| compound | space group | case | method | remark | result |
|---|---|---|---|---|---|
| Ti16N17 | P-3m1 | - | r2SCAN+rVV10 | - | volume 9.5 A^3/atom |
| monoclinic Cs2K2Ge4Ta2O15 | C2 | - | hybrid DFT (HSE06) | - | theoretical energy gap 5.07 eV |
| monoclinic AlAgCu(0 0 1) slab | P2/m | - | DFT (r2SCAN) | - | E_vac − E_F 4.54 eV |
| La2NS | I4/mcm | - | DFT (r2SCAN) | - | heat of formation -1.71 eV per atom |
| triclinic Ge5NbOF15 | P1 | - | r2SCAN+rVV10 | - | net magnetic moment μ 0.00 μB per atom |
| monoclinic WCu3KS4 | P2_1 | - | r2SCANh | - | theoretical energy gap 0.69 eV |
| rhombohedral InBiF6 | R-3 | - | G0W0 with spin-orbit coupling | - | theoretical energy gap 6.95 eV |
| trigonal PdMgTeO6 | P312 | - | a fit to the RPA's screening (on r2SCAN's bands) | - | range-separation parameter of the model dielectric function 1.41 Å⁻¹ |
| cubic Ir2Ac2O7 | Fd-3m | - | DFT (r2SCAN) | the magnetic order is undecided | net magnetic moment μ 0.00 μB per atom |
| tetragonal AlThLa2C | P4/mmm | - | DFT (PBEsol) | - | bulk modulus B 69 GPa |
| BaPtTeO6 | P312 | - | hybrid DFT (HSE06) | - | heat of formation -1.43 eV per atom |
| rhombohedral Nb4TiS4(01-15) slab | R-3m | - | RPBE | - | adsorption energy of atomic hydrogen at the GGA-RPBE level -0.57 eV |
| Ag2InGaO4 | P-3m1 | - | r2SCANh | - | theoretical energy gap 1.63 eV |
| CuMgZn8S9Cl | Pmc21 | - | r2SCAN+rVV10 | - | net magnetic moment μ 0.00 μB per atom |
| triclinic LaSr12Ba4SbS16 | P-1 | V_S[0] defect, S-rich growth conditions | r2SCAN+rVV10 | - | formation energy E_f 5.32 eV |
| Ba2Ir9Al9 | P4/nmm | - | r2SCAN+rVV10 | - | Wulff-averaged surface energy 0.74 J/m2; Wulff area fraction of the main facet family 76 %; Wulff shape flatness 5.84; crystal elongation from the Wulff construction 1; degree of sphericity of the equilibrium crystal habit 0.57; formation energy of a 5 nm nanoparticle -0.723 eV per atom |
| Mg11Zn4VS16 | I4/mmm | - | DFT (r2SCAN) | - | heat of formation -1.39 eV per atom |
| orthorhombic MnInO4B | Pnma | elements: metals | r2SCAN+U | - | minimum swap energy ΔE_swap over pairs of unlike atoms 0.26 eV |
| Y2Pd | Pnma | (010) surface | DFT (r2SCAN) | - | surface formation energy 1.10 J/m2 |
| orthorhombic IrZrSi(1 0 1) slab | Pnma | - | DFT (r2SCAN) | - | E_vac − E_F 3.67 eV |
| cubic In2IrLi(1 1 0) slab | Fm-3m | - | r2SCAN+rVV10 | - | E_vac − E_F 4.31 eV |
| hexagonal Nb2CP | P6_3/mmc | - | DFT (r2SCAN) | - | rigidity modulus 148 GPa; elastic modulus (E) 366 GPa |
| monoclinic V2InFeO8 | C2/m | - | r2SCAN+U | - | volume 12.7 A^3/atom |
| rhombohedral Bi2ZrSc(01-18) slab | R-3m | - | DFT (r2SCAN) | - | non-dissociative NH3 adsorption energy with the r2SCAN functional -1.36 eV |